[DFT-PBEsol] InAu₂Sb in #59, (100) face, 6.6 Å thick film: WF = 4.60 eV
[DFT-r2SCAN] Ta₃NbC₂N₂ in #187, (112̄0) face, 7.4 Å thick film: WF = 4.38 eV
[DFT-HSE06] CrPdP in #189, (101̄0) face, 16.4 Å thick film: WF = 4.39 eV
[DFT-HSE06] ScGeSe in #129, (100) face, 5.5 Å thick film: WF = 4.21 eV
[DFT-HSE06] Ti₄In in #71, (010) face, 5.8 Å thick film: WF = 3.60 eV
[optPBE-vdW] Ca3PdNi in P21/m, (010) surface, 4.2 Å film: WF = 2.92 eV
[HSE03] Ba7Sr4Ca in P-3m1, (10-10) surface, 5.8 Å film: WF = 2.33 eV
[DFT-HSE06] Ta in Im-3m, (001) surface, 8.2 Å film: WF = 3.73 eV; vs lab value: work function = 4.15 eV (single crystal, (001) face)
[r2SCAN+rVV10] IrCoGe4 in P4/mmm, (101) surface, 13.3 Å film: WF = 4.84 eV
[DFT-PBEsol] ZrAuGa in #216, (110) face, 13.2 Å thick film: WF = 3.96 eV
[DFT-HSE06] SrLaTeSe in R3m, (11-20) surface, 8.8 Å film: WF = 2.48 eV
[DFT-PBEsol] Y₂ZnIn in #123, (110) face, 7.6 Å thick film: WF = 3.71 eV
[DFT-r2SCAN] La₈Ag₂Al in #12, (010) face, 7.7 Å thick film (remark: doubtful: the cells may differ in a second way, such as a distortion that only some of them made, so their differences needn't come from the stated change): WF = 2.94 eV
[DFT-r2SCAN] Ag₃CuAl₃ in #107, (110) face, 8.4 Å thick film (remark: doubtful: the k-mesh, or the interpolation on it, may be too coarse): WF = 4.46 eV
[optPBE-vdW] Ba3Ga2 in C2/c, (110) surface, 12.3 Å film: WF = 2.57 eV
[DFT-PBEsol] BaIrRhSi₂ in #119, (100) face, 6.1 Å thick film: WF = 3.59 eV
[optB88-vdW] HfZr4Zn in P4/mmm, (110) surface, 4.4 Å film: WF = 4.20 eV
[MS1] Sc2MoSi2 in P4/mbm, (100) surface, 6.7 Å film: WF = 3.64 eV
[DFT-r2SCAN] Sc₂Zr₃Zn₂ in #160, (112̄0) face, 4.8 Å thick film: WF = 3.64 eV
[DFT-r2SCAN] Ca₂PtAu in #38, (010) face, 3.9 Å thick film: WF = 2.65 eV
[DFT-r2SCAN] Ir₂NiO₆ in #136, (001) face, 13.9 Å thick film (remark: doubtful): WF = 5.69 eV
[vdW-DF-cx] CaAg₄Zn₂ in #139, (100) face, 10.4 Å thick film: WF = 3.68 eV
[DFT-PBEsol] Co8Au in I4/mmm, (001) surface, 3.5 Å film: WF = 4.90 eV
[vdW-DF3-opt1] Y₅Sc₄In₄ in #87, (101) face, 8.8 Å thick film: WF = 3.45 eV